First-principles data

Formula; Space group; System; Method; Remark; Result
monoclinic hafnium oxide; P2_1/c; S_O–Ti_Hf pair, charge +2, on the O site with 3 Hf at 2.04 to 2.14 Å; r2SCAN; -; "Bader charge of Hf (one atom 3.9 Å from the defect's centre) 2.65 e; Bader charge of O (one atom 4.8 Å from the defect's centre) -1.32 e"
oxygen vacancy in amorphous indium–silicon–zinc oxide (In:Si:Zn atomic ratio 3:1:2); -; Fermi level at the conduction band minimum, against ½O2; HISS; "a learned potential made the glass; not checked against measurements; some of its traps are shallow in r2SCAN, and may ionise in a larger cell"; standard deviation over sites of the formation energy (charge 0) 0.75 eV
Ga-Zn-O in the amorphous phase (Ga:Zn at. ratio 2:1); -; Ga atom (bonded to 5 O at 1.87 to 2.16 Å), defect-free, quenched sample 8; HSE06 on r2SCAN geometries; "such values missed their lab check; a learned potential made the glass"; quadrupole coupling C_Q of ⁷¹Ga -3.4 MHz
gaseous AsMe2(NEt2); -; name: (diethylamino)dimethylarsine; G0W0@ωB97X-D3(BJ)//ωB97X-D3(BJ); -; "binding energy of occupied level 7 (counted from the highest, with levels of like energy grouped) 13.1 eV; binding energy of occupied level 8 (counted from the highest, with levels of like energy grouped) 13.9 eV; binding energy of occupied level 9 (counted from the highest, with levels of like energy grouped) 14.4 eV; binding energy of occupied level 10 (counted from the highest, with levels of like energy grouped) 14.4 eV; binding energy of occupied level 11 (counted from the highest, with levels of like energy grouped) 14.8 eV; binding energy of occupied level 12 (counted from the highest, with levels of like energy grouped) 15.9 eV"
In-Ga-O in the amorphous phase (In:Ga at. ratio 1:2); -; "H atom (neighbours In at 1.79 Å (which has 4 O), In at 2.27 Å (5 O); nearest O at 2.29 and 2.72 Å) at an O vacancy holding one H (charge 0; as H on metal; the missing O was bonded to 4 In; nearest metals In at 2.0 Å, In at 2.3 Å, In at 2.4 Å, Ga at 3.4 Å and Ga at 3.6 Å)"; HSE06 on r2SCAN geometries; "a learned potential made the glass; it may ionize in a larger cell; this form is never the stable one in HSE06"; net s spin on the atom (in its PAW sphere) 0.005 electrons
gallium nitride (GaN); -; Mg_Ga–Va_N pair, net spin 1 μB at charge +1 and 0 μB at charge 0; HISS; "one charge is never the lowest (negative U); such values missed their lab check"; "vertical emission energy if radiative (electron capture at charge +1) 1.76 eV; vertical photoionization energy (electron release from charge 0) 3.79 eV; vertical emission energy if radiative (hole capture at charge 0) 0.27 eV; vertical photoionization energy (hole release from charge +1) 2.30 eV"
ferroelectric o-phase (Pca21) ZrO2 (111) layer between two grounded Ru (0001) contacts; -; 6 cation planes thick, hcp Ru strained to fit the film, abrupt single-domain model, polarization counted from cubic fluorite, with 1/2 O removed for each outermost cation at its top interface, polarized away from the top interface, at the interface that the polarization points toward; r2SCAN+rVV10; not checked against measurements; "areal density of contacts from the film's O to the electrode's Ru 6.6 per nm²; shortest length of contacts from the film's O to the electrode's Ru 2.03 Å; mean length of contacts from the film's O to the electrode's Ru 2.09 Å; areal density of contacts from the film's Zr to the electrode's Ru 30.6 per nm²; shortest length of contacts from the film's Zr to the electrode's Ru 2.96 Å; mean length of contacts from the film's Zr to the electrode's Ru 3.34 Å"
WCl5 on Si-CH3-terminated α-cristobalite SiO2(101) (4.9 Si-CH3 per nm²); -; coverage 0.61 per nm², intact; RPBE-D3//r2SCAN+rVV10; "not checked against measurements; at best metastable, as a reacted form is lower in r2SCAN+rVV10"; adsorption energy (negative if bound) -0.44 eV
hydroxylated α-Al2O3(0001), with 15.3 bridging OH per nm²; -; "reaction O-AlMeCl* + N2O → O-AlCl(OMe)* + N2 (oxidant's insertion; following O-H* + AlMe2Cl → O-AlMeCl* + CH4; the grafted Al is bonded to one O and two OH of the surface), 1.37 nm² cell"; transition-state theory on rev-vdW-DF2//r2SCAN+rVV10; not checked against measurements; "log10 of the rate of crossing the barrier in s⁻¹ (from the gas at 1 Torr, per free site, 100 °C) -13.5; log10 of the rate of crossing the barrier in s⁻¹ (from the gas at 1 Torr, per free site, 200 °C) -10.2; log10 of the rate of crossing the barrier in s⁻¹ (from the gas at 1 Torr, per free site, 300 °C) -8.0; log10 of the rate of crossing the barrier in s⁻¹ (from the gas at 1 Torr, per free site, 400 °C) -6.5; log10 of the rate constant of crossing the barrier in s⁻¹ (from the adsorbed state, 100 °C) -7.7; log10 of the rate constant of crossing the barrier in s⁻¹ (from the adsorbed state, 200 °C) -3.6"
the reaction MoO2* → MoO* + O* on Mo(110) precovered with 7.1 C per nm²; -; 1.12 nm² cell; RPBE//rev-vdW-DF2; "the layer has a lower arrangement that the search missed; the surface itself rearranges; the search may have missed a lower arrangement of the layer; may include a further rebuilding of the surface; the clean surface's value is doubtful"; energy of the transition state less that on the clean surface, both relative to the gas -0.30 eV
aluminum nitride (AlN); -; Tc_Al defect, charge +2, spin 1, about C3v symmetry, nucleus: Al with 4 N at 1.86 to 1.97 Å, 3.07 Å from the atom with the most spin, mean of 3 alike; r2SCAN on HSE06 geometries; -; "quadrupole coupling eQVzz/h of ²⁷Al 10.3 MHz; net spin on the atom (in its Voronoi cell) 0.011 electrons"
reaction IrCp(CO)2(g) + 15/7 AlH(CH3)2(g) → IrAl(s) + 8/7 AlCp(g) + 2 CO(g) + 25/7 CH4(g); -; -; CCSD(T) with measured sublimation enthalpies and rev-vdW-DF2's formation energy of the solid; -; reaction enthalpy at 298 K -2.74 eV